Calculated properties

An N atom (bonded to C and N, and to Hf of the surface) of intact adsorbed 1,2,4-triazole on hydroxylated (-111) face of monoclinic-phase HfO2 bearing 2.3 terminal and 2.3 bridging OH groups per square nanometer (coverage 0.76 per nm²) was studied in PBEsol ΔSCF on r2SCAN+rVV10 geometries (remark: not checked against measurements), where its core-level N 1s binding-energy shift (relative to N bonded to C and N in gaseous triazole) equals -0.42 eV.
Sc/W co-substituted Pca2₁ HfO2 (Sc on 6.25% of cation sites, W on 3.12% of cation sites) (stress-free, one quasi-random Hf29Sc2WO64 cell, single domain, axis 1 the long one and 3 along the polarization as counted from fluorite) was studied in hybrid DFT (HSE06) (remark: not checked against measurements), where its piezo coefficient d33 equals -1.7 pm/V, its piezo coefficient d31 equals -5.5 pm/V, its piezo coefficient d32 equals -1.5 pm/V, its piezo coefficient d15 equals -4.4 pm/V, its piezo coefficient d24 equals 5.4 pm/V and its clamped-film piezoelectric coefficient d33,f along c equals -3.47 pm/V.
Within hybrid DFT (HSE06), diffusion of the As interstitial or interstitialcy along the Σ13 (510)[001] symmetric tilt grain boundary in diamond-cubic Si (charge 0) (remark: not checked against measurements) is found to have a defect formation energy difference ΔEf (segregated minus in bulk Si, negative if bound) of -2.25 eV.
ion-pair dissociation of gaseous BeI into Be⁺ and I⁻ by electron impact was studied in r2SCAN-D4//ωB97X-D3(BJ) (remark: not checked against measurements), where its 0 K thermochemical threshold energy equals 8.51 eV.
Within rev-vdW-DF2, Al centre with 3 CH3CH(CH2)CH3 groups adsorbed at the Al/Co-terminated (110) face of CoAl (remark: some starts fell apart, so it may be short-lived) is found to have a longest intra-adsorbate C-H bond length of 1.18 Å.
a 3-atom Sb cluster on bare NiSi(010), in the setting Pnma, whose b is the shortest axis (lowest form found, including any reaction with the surface) was studied in r2SCAN+rVV10 (remark: it reacts with the surface, and a lower structure may well be missing; the thin slab distorts; the surface is metastable, as it has a lower form), where its shortest intracluster Sb–Sb distance equals 2.87 Å, its shortest distance to a surface Si atom equals 2.57 Å, its sum of the Bader charges of the cluster atoms equals 0.08 e, its μ_spin(cluster), Hirshfeld equals 0.0 μB and its E_adh, frozen free-cluster reference (positive = bound) equals 8.53 eV.
The band of the Si-Ge stretch of GeH3 bonded to Si (mixed with the motion of the slab's own bonds; one mode per cell) at the reacting site after the step GeH4(g) → GeH3* + H* (at the two atoms of one dimer (bare Si and bare Si)) on clean Si0.25Ge0.75(001)-2×1 (2.5 nm² cell) was studied in rev-vdW-DF2 (remark: the product may have lower forms), where its average length of the stretching bonds equals 2.385 Å.
Within optB88-vdW//rev-vdW-DF2, the reaction CCHCHCHC* → CHCHCHC* + C* on Ru/Si-terminated CsCl-type RuSi(110) (remark: not checked against measurements) is found to have a reaction energy at infinite separation of the adsorbed species of 0.78 eV.
the gas-phase dissociative ionization e⁻ + Ge(vinyl) → Ge + C2H3⁺ + 2 e⁻ was studied in PBE0-D3(BJ)//ωB97X-D3(BJ) (remark: not checked against measurements; an atom's spin-orbit lowering may be too small), where its 0 K thermochemical threshold energy equals 11.71 eV.
Within DFT (r2SCAN), an In atom (bonded to 5 O; 3.37 Å from the defect) at interstitial H (charge -1; as H on metal; nearest metals Ga at 1.5 Å, Ga at 2.6 Å, Ga at 2.9 Å, In at 2.9 Å and In at 3.3 Å) in amorphous In-Ga oxide (In:Ga = 2:1) (remark: not checked against measurements; a learned potential made the glass; usually not the lowest form at this charge; includes a lasting rearrangement of the glass; without the cell's charged background, about 0.2 eV higher per unit of positive charge; with the core hole its sign may differ) is found to have an initial-state In 1s core-level shift (CLS) from the mean In binding energy in the defect-free film of 0.07 eV and an initial-state In 1s core-level binding energy shift relative to the same atom in the defect-free structure of 0.20 eV.
Ti-doped InGaZnO4 (R3m, 25% of In sites substituted, 3.1×10²¹ cm⁻³) (crystal with Ga and Zn in separate layers, periodic array of neutral dopants, at the undoped r2SCAN lattice, no spin-orbit coupling) was studied in LAK on r2SCAN geometries (remark: the same calculation in HSE06 missed its lab check; dopant states pin the Fermi level, so the carrier count is an estimate), where its c-axis electron conductivity mass of the pristine host under equivalent rigid-band n-type doping equals 0.341 mₑ and its optical effective mass normal to c of the undoped host at the same electron density in the rigid-band approximation equals 0.339 mₑ.
Ni on Ti's site in TiSi (space group Pnma) was studied in r2SCAN + defect scattering theory (remark: not checked against measurements; only the initial slope, as a whole at.% may add far less), where its Δρ0,avg/c in the dilute limit equals 164 μΩ cm per at.%, its a-axis residual resistivity per atomic percent in the dilute limit equals 168 μΩ cm per at.%, its dρ_0,b/dc (c → 0) equals 151 μΩ cm per at.% and its c-axis residual resistivity per atomic percent in the dilute limit equals 172 μΩ cm per at.%.
interstitial O2 in amorphous In-Zn-O (In:Zn = 1:5) (mean over sites beside voids, Fermi level at the conduction band minimum, against O2 gas) was studied in DD-PBE0 (remark: a learned potential made the glass; not checked against measurements, and a related check on crystals missed; without dispersion; the sites that gave a value needn't be typical), where its defect formation energy E^f[X^q] for q = 0 equals 1.55 eV.
Within DFT (r2SCAN), wurtzite-type ZnO with lithium substituted on 4.17% and boron on 4.17% of the cation sites (stress-free, one quasi-random Zn44Li2B2O48 cell) (remark: not checked against measurements) is found to have an ε⊥(0) relative to c at fixed strain of 9.13 and a static k value along c at fixed strain of 9.72.
the transition state for H penetration into the Si-terminated NiSi2(111) surface (2.0 H atoms/nm², between its most stable site up to 2.58 Å deep and that 2.58 to 5.16 Å deep) was studied in rev-vdW-DF2, where its H vibrational frequency (lower of two transverse modes, frozen lattice) equals 568 cm⁻¹ and its higher of the two H vibrational frequencies perpendicular to the path (host atoms fixed) equals 838 cm⁻¹.
Within PBEsol + Boltzmann transport with a constant relaxation time, AlB2-type NbB2 (space group P6/mmm) (r2SCAN structure) (remark: the same calculation in r2SCAN missed its lab check on Hall coefficients for a constant mean free path) is found to have an ordinary RH (B ∥ a, B → 0, 295 K) of -1.30 ×10⁻¹⁰ m³/C, a weak-field ordinary Hall constant at 295 K for a c-axis field (positive if hole-like) of -0.776 ×10⁻¹⁰ m³/C and a direction-averaged ordinary low-field Hall coefficient RH at 295 K (negative for electrons) of -1.13 ×10⁻¹⁰ m³/C.
Within HSE06 on r2SCAN geometries, an O atom (bonded to 1 In and 2 Zn; 3.91 Å from the defect) at interstitial H (charge -1; as a hydroxyl; nearest metals Zn at 2.3 Å, In at 2.6 Å, Ga at 2.7 Å, In at 2.8 Å and Ga at 2.8 Å) in amorphous In-Ga-Zn oxide (In:Ga:Zn = 1:1:4) (remark: such values missed their lab check; a learned potential made the glass; it may ionize in a larger cell; metals trap two of the electrons, and in HSE06 such forms are almost never as stable as charge +1) is found to have an oxygen-17 quadrupolar coupling C_Q of 5.13 MHz.
Within ωB97M-V//ωB97X-D3(BJ), the gas-phase dissociative electron attachment e⁻ + AlMe2(OEt) → AlMe(OEt)⁻ + CH3 (remark: not checked against measurements) is found to have a 0 K thermochemical threshold energy of 2.45 eV.
the gas-phase reaction Zn(iBu)2 → Zn(iBu) + iBu was studied in PBE0-D3(BJ), where its interatomic distance from zinc to the carbon atom of the leaving ligand in the reactant equals 1.947 Å, its total Wiberg-Mayer bond order to the leaving ligand equals 0.54, its compliance-based force constant of the bond that breaks equals 211 N/m, its Bader charge of the leaving ligand in the reactant equals -0.40 e and its electronic dissociation energy with fragments kept at their geometries in the reactant equals 328 kJ mol⁻¹.
MoO2Cl2 adsorbed on a full inhibitor layer of butanoic acid (bound by nPrCOOH → C4H7O* + O* + ½ H2; 3.9 per nm²), less one molecule per cell, on clean (110) facet of Mo (1.54 nm² cell) was studied in rev-vdW-DF2//r2SCAN+rVV10 (remark: not checked against measurements), where its E_ads of the molecule (negative = bound) equals -2.35 eV.
Within r2SCAN-D4/SMD//B3LYP-D4, the aqueous oxidation of the Ge-Si bond of GeF3-SiH3 (a cluster model of SiGe) by peracetic acid (3 further explicit waters, etchant at 1 mol/L, multistep oxidation) (remark: this method missed its lab check; the change with temperature is unreliable; ωB97M-V's barriers for Ge and SiGe are far above those from measured etch rates) is found to have a log10 of the pseudo-first-order Eyring rate constant per bond in s⁻¹ at 80 °C and 1 mol/L etchant of 6.9.
Within rev-vdW-DF2, the reaction Cu(dmap)2* → Cu(CH3N(CH3)CH2C(CH3)O)(dmap)* + H* on Al-terminated θ-CuAl2(001) precovered with 1.1 dmap per nm² (1.83 nm² cell, dmap: 1-dimethylamino-2-propoxide) (remark: this method missed its lab check on clean surfaces' barriers; the surface itself rearranges) is found to have a reaction barrier measured from the adsorbed reactant of 1.53 eV and a transition-state level on the energy profile, with the gas-phase reactant as zero of -2.75 eV.
Within a collision-limit estimate on PBE0-D3(BJ), the gas-phase reaction Cu(hfac)(NMe3) → Cu(hfac) + NMe3 (hfac: hexafluoroacetylacetonato) (remark: not checked against measurements) is found to have a maximum possible log10 k∞ at 200 °C, k∞ in s⁻¹ of 2.7, a maximum possible log10 k∞ at 300 °C, k∞ in s⁻¹ of 5.5 and a maximum possible log10 k∞ at 400 °C, k∞ in s⁻¹ of 7.4.
the gas-phase dissociative ionization e⁻ + ZrMeF3 → ZrMeF2 + F⁺ + 2 e⁻ was studied in PBE0-D3(BJ)//ωB97X-D3(BJ) (remark: not checked against measurements), where its 0 K thermochemical threshold energy equals 24.14 eV.
The band of the bend of OH bonded to two Al (the highest in wavenumber of 3 such; 5 modes per cell) at the reacting site before the step O-H* + MoF6 → O-MoF5* + HF on hydroxylated α-Al2O3(0001) (15.3 bridging OH/nm²) (1.4 nm² cell) was studied in r2SCAN+rVV10 (remark: such values missed their lab check in r2SCAN+rVV10), where its intensity-weighted mean harmonic frequency equals 941 cm⁻¹ and its harmonic frequency ω of the deuterated analog (D for H) equals 707 cm⁻¹.
lone chromium adatom on suspended monolayer graphene with a subnanometre one-ring pore (six C atoms removed) whose 6 edge atoms are each capped by one fluorine atom was studied in HSE06+rVV10 on r2SCAN+rVV10 geometries (remark: the same calculation in r2SCAN+rVV10 missed its lab check), where its penetration transition-state energy vs. free atom equals 0.38 eV and its energy of the penetration transition state referenced to the adatom on the pristine sheet equals 0.63 eV.
A Zn atom (bonded to 4 O; 3.31 Å from the defect) at an O vacancy holding one H (charge -1; as H on metal; the missing O was bonded to 3 In; nearest metals In at 1.5 Å, In at 2.2 Å, Ga at 2.5 Å, In at 2.7 Å and In at 3.5 Å) in amorphous phase of In-Ga-Zn-O with 3:1:2 cation stoichiometry was studied in LAK on r2SCAN geometries (remark: such values missed their lab check; a learned potential made the glass; it may ionize in a larger cell; metals trap two of the electrons, and in HSE06 such forms are almost never as stable as charge +1; includes a lasting rearrangement of the glass), where its electric quadrupole interaction constant C_Q(⁶⁷Zn) equals -27.9 MHz.
Within ωB97X-D3(BJ), gaseous Zn(Me-amd)⁺ (singlet, cation of: (N,N'-dimethylacetamidinato)zinc) is found to have a Zn–N distance (center to ligand) of 1.935 Å and an angle subtended at Zn by two N atoms of 71 °.
an individual Rh ad-atom on Rh(111) whose topmost layer has one in four atoms replaced by In was studied in transition-state theory on PBEsol (remark: not checked against measurements; the added element's arrangement is assumed), where its rate constant k_hop(25 °C) per path, easiest direction equals 4.3 s⁻¹, its rate constant k_hop(100 °C) per path, easiest direction equals 890 s⁻¹, its rate constant k_hop(250 °C) per path, easiest direction equals 390000 s⁻¹ and its rate constant k_hop(400 °C) per path, easiest direction equals 1.1e+07 s⁻¹.
wurtzite Al0.75Sc0.25N with O on 6.25% of the anion sites and compensating vacancies on 2.08% of the cation sites (stress-free, one quasi-random Al35Sc12N45O3 cell) was studied in r2SCAN+rVV10, where its mean Z* of O normal to the c axis equals -2.04 e and its mean Z*33 of O (3 ∥ c) equals -2.84 e.
Ta2N (space group P-3m1, trigonal) was studied in DFT (PBEsol), where its unit-cell parameter a equals 3.078 Å and its c lattice constant equals 4.824 Å. In the lab, it shows a = 3.048, c = 4.918 Å (Mo2C type, pseudohexagonal).
Within ωB97X-D3(BJ), gaseous TeO2Br⁺ (singlet, rearranged, cation of: bromodioxotellurium) is found to have a smallest Te–O separation of 1.909 Å and a Te–Br interatomic distance of 2.363 Å.